Simulation summary

Compound & Symmetry & Functional & Remark & E$_{mix}$ (ref. Ga$_{4}$Te$_{2}$SeS and Al$_{4}$Te$_{2}$SeS, both P3m1) [meV/atom] \\
\hline
ordered Al$_{0.5}$Ga$_{0.5}$Te$_{0.5}$Se$_{0.25}$S$_{0.25}$ & P3m1 & HSEsol & doubtful: it includes the strain energy of another functional's geometry & 30.79 \\